originally bare monoclinic HfO₂(-111) to which HBr has been added at 6.9 per nm², recoil ejection of HBr from the surface, kick along the outward normal to the group HBr as a whole, which has no covalent bonds to the surface and whose Br is outermost, 1.31 nm² cell at 0 K, one trajectory after a recoil of 0.3131 eV by r2SCAN molecular dynamics => z(61.3 fs) − z(0) for HBr 0.510 angstrom, z(131.8 fs) − z(0) for HBr 1.00 angstrom, z(220.3 fs) − z(0) for HBr 1.50 angstrom